{"compound": "Ge4RuP4", "space_group": "P1, #1", "system": "(001) in-plane biaxial strain of -1.5%", "method": "HSE", "computed band gap [eV]": 2.0}
{"compound": "Y3Sc2InN6", "space_group": "C2/m, #12", "method": "HSE", "computed band gap [eV]": 1.7}
{"compound": "Zn5SSe3Te", "space_group": "R3m, #160", "method": "HSE", "computed band gap [eV]": 1.4}
{"compound": "ZnScS2", "space_group": "R-3m", "method": "AM05", "computed band gap [eV]": 0.0}